[HISS] 4H-SiC, complex formed by C on the Si site and Mg at the Si position, hk configuration on the Si sublattice, M = 2 μB (q = 0) and 1 μB (q = -1), metastable geometry in the -1 charge state (remark: the spin is unsure; such values missed their lab check): vertical emission energy for radiative electron capture at charge state 0 = 2.19 eV, vertical photoionization energy for electron emission from charge state -1 = 3.14 eV, classical (Franck-Condon) emission energy for radiative hole capture at charge -1 = 0.54 eV, vertical photoionization energy for hole emission from charge state 0 = 1.49 eV
[HISS] monoclinic InGaZnO4 (space group P2/m, #10), complex formed by Mg at the Zn position and N at the O position, with an ordered cation distribution, O site with local environment 2 Ga + 2 Zn, mean neighbour distance 1.99 Å, net spin moment 1 μB when the charge is +2 and 0 μB when it is +1, in a metastable geometry when it is +1 (remark: one charge is never the lowest (negative U); the pair isn't bound at some charges; such values missed their lab check): vertical emission energy for radiative electron capture at charge state +2 = 0.54 eV, vertical photoionization energy for electron emission from charge state +1 = 3.39 eV, classical (Franck-Condon) emission energy for radiative hole capture at charge +1 = 0.65 eV, vertical photoionization energy for hole emission from charge state +2 = 3.51 eV
[DD-r2SCAN] alpha-Al2O3 (space group R-3c, #167), Ta interstitial, total magnetic moment 2 μB for q = -1 and 1 μB for q = -2, metastable configuration at q = -1 (remark: one charge is never the lowest (negative U); such values missed their lab check): vertical emission energy for radiative electron capture at charge state -1 = 1.70 eV, vertical photoionization energy for electron emission from charge state -2 = 4.19 eV, classical (Franck-Condon) emission energy for radiative hole capture at charge -2 = 5.96 eV, vertical photoionization energy for hole emission from charge state -1 = 8.45 eV